Computed values

Formula, Symmetry, Theory, Result
Sc5Ag3, P63/mcm, r2SCAN meta-GGA, NN Sc–Sc separation 2.80 Å; distance between the nearest scandium and silver atoms 2.92 Å
Rb3RuF6, P-1, r2SCAN meta-GGA, calculated minimum direct band gap 0.87 eV